Calculated properties

Calculations on tetragonal ZnCu$_{2}$I$_{4}$ (#121) (uniaxial strain ε = -1% along [100]) with DFT-r2SCAN yield a lowest optical-branch frequency at the BZ center (negative for an imaginary mode) of 50.36 cm-1, a mean high-frequency relative permittivity of 5.024 and an orientationally averaged refractive index in the long-wavelength limit of 2.241.